strontium vanadium cobalt phosphide (SrVCoP2) in I-4m2, #119, Mn-for-Co substitution, 1 out of 5 | r2SCAN+rVV10 (remark: doubtful: it includes the strain energy of another functional's geometry) | substitution energy -0.07 eV
strontium tin germanide (SrSnGe) in P3m1, #156, In-for-Sn substitution, 1 out of 9 | r2SCAN+rVV10 (remark: doubtful) | substitution energy -0.08 eV
B11 TiAu in P4/nmm, Sn substituting for Ti, 1 in 16 | r²SCAN | substitution energy 0.88 eV
NaCdSb in P4/nmm, Cu substituting for Cd, 1 in 8 | PBEsol | substitution energy 0.45 eV
Hf2ZrTiSe8 in P1, Cl substituting for Se (site 4 of 8), 1 in 16 | rVV10 (remark: doubtful: it relaxed to a cell whose proportions differ from the given one's by over 8%) | substitution energy -0.79 eV
zinc telluride (ZnTe) in P6_422, #181, C-for-Zn substitution, 1 out of 12 | PET-OMat-S (machine-learned potential) | substitution energy 5.36 eV
MgCu2SiS4 in Pmn21, Ga substituting for Si, 1 in 4 | r2SCAN+rVV10 | substitution energy 0.37 eV
alpha-Zn3V2O8, Ir-for-Zn substitution (site 2 of 2), 1 out of 6 | HSE06 (remark: doubtful: it includes the strain energy of another functional's geometry) | substitution energy 3.61 eV
1T-TiS2 in P-3m1, Sb substituting for S, 1 in 18 | r2SCAN+D3(BJ) | substitution energy 2.50 eV
roquesite (CuInS2), Ta-for-Cu substitution, 1 out of 8 | OFR2 (remark: doubtful: it includes the strain energy of another functional's geometry) | substitution energy 2.66 eV
braggite (PdPt3S4), As-for-S substitution, 1 out of 16 | r²SCAN | substitution energy 1.13 eV
chalcopyrite CdGeP2 in I-42d, #122, Fe-for-Ge substitution, 1 out of 8 | r2SCAN+rVV10 | substitution energy 1.36 eV